Ca2Rh2Sn3 [C2/m, #12]
functional: r2SCAN
mean Bader effective charge QB of Ca: 1.37 e
mean Bader effective charge QB of Rh: -1.17 e
mean Bader effective charge QB of Sn: -0.14 e

Sr3Ce2ThN6 [C2/m, #12]
functional: r2SCAN
mean Bader effective charge QB of Sr: 1.44 e
mean Bader effective charge QB of Ce: 1.99 e
mean Bader effective charge QB of Th: 2.34 e
mean Bader effective charge QB of N: -1.77 e

ZrPN3 [C2/c, #15]
functional: r2SCAN
mean Bader effective charge QB of Zr: 2.48 e
mean Bader effective charge QB of P: 3.58 e
mean Bader effective charge QB of N: -2.02 e

Sc5Hf [C2/m, #12]
functional: r2SCAN
mean Bader effective charge QB of Sc: 0.71 e
mean Bader effective charge QB of Hf: -3.24 e